First-principles data

gaseous BMe2(NEt2), name: (diethylamino)dimethylborane by PBE0-D3(BJ)//ωB97X-D3(BJ) => vertical ionization energy 8.54 eV
amorphous oxide of In and Ga in the atomic ratio 1:1, O atom (bonded to 1 In and 2 Ga; to 2 In and 1 Ga without the defect; 3.58 Å from the defect) at an O vacancy holding one H (charge -1; as H on metal; the missing O was bonded to 1 In and 2 Ga; nearest metals In at 1.5 Å, Ga at 1.7 Å, Ga at 2.7 Å, Ga at 3.5 Å and In at 3.7 Å) by HSE06 on r2SCAN geometries (remark: such values missed their lab check; a learned potential made the glass; metals trap two of the electrons, and in HSE06 such forms are almost never as stable as charge +1) => C_Q(¹⁷O) 4.18 MHz
Si, zinc–copper defect pair (Zn_Si–Cuᵢ), charge +1, spin 1, about C3v symmetry, nucleus: Si with 1 Zn at 2.27 Å and 3 Si at 2.33 Å, 4.11 Å from the atom with the most spin by r2SCAN on HSE06 geometries (remark: the ground state is unsure; probably depends on the cell's size) => atomic spin population (Voronoi partitioning) 0.013 electrons
reaction Co(acac)* → Co* + acac* on Si-terminated CoSi2(111), acac: acetylacetonate by r2SCAN+rVV10//rev-vdW-DF2 (remark: the same calculation in rev-vdW-DF2 missed its lab check; the barrier may be too low, as DFT didn't follow the whole path) => forward activation barrier from the adsorbed reactant 0.58 eV
NiAl(110), Al/Ni-terminated: C₂H₂* → 2 CH* by RPBE//rev-vdW-DF2 (remark: not checked against measurements) => ΔE_rxn (species adsorbed separately) 0.55 eV
the reaction AlH2(N(CH3)3)* → AlH2* + N(CH3)3* on Rh(111) by harmonic transition-state theory on r2SCAN+rVV10//rev-vdW-DF2 (remark: the same calculation in rev-vdW-DF2 missed its lab check on barriers; the slab's lower magnetic state isn't used) => log10 of the forward rate constant in s⁻¹ at 200 °C -0.5, log10 of the forward rate constant in s⁻¹ at 300 °C 2.0, log10 of the forward rate constant in s⁻¹ at 400 °C 3.7
Al(N(CH3)2)(acac) adsorbed on Al/Rh-terminated RhAl(110), acac: acetylacetonate by rev-vdW-DF2 => adsorbate net charge from Bader charge analysis 0.49 e, ΔΦ (after minus before adsorption) at one adsorbate per 1.77 nm² -0.96 eV, highest unscaled harmonic adsorbate frequency ω_max 3119 cm-1
amorphous In-Ga-Zn-O (In:Ga:Zn = 2:1:1), O atom (neighbours Ga at 1.96 Å (which has 4 O), In at 2.12 Å (5 O), Zn at 2.13 Å (4 O), In at 2.16 Å (5 O)), melt-quench model no. 2, without defects, 1 eV smearing, energy calibration from the experimental ZnO peak position by r2SCAN with a full core hole (remark: such values missed their lab check; a learned potential made the glass) => photon energy at which the O K-edge absorption cross section first reaches 0.25 Mb 532.02 eV, spectral centroid Ec of the oxygen K-edge absorption in the range 528 to 548 eV 538.49 eV, energy position of peak 1 of 3 in the O K-edge X-ray absorption near-edge structure 534.2 eV, E_peak (O K-edge XAS, 2nd of 3 peaks) 537.0 eV, position of the 3rd of 3 oxygen K-edge X-ray absorption peaks 544.3 eV